compound  symmetry  system  method  result
VO2 (vanadium dioxide)  -  (100)-oriented film, thickness ≈ 11 Å, Se substituted for the outermost O  vdW-DF2  work function 5.44 eV
As1 Ga2 In2 Sb3  R3m  As(In)[0] center (site 2 of 2), 32-atom supercell, referenced to the pure elements  PET-OMAD-S (machine-learned potential)  formation energy E_f 0.88 eV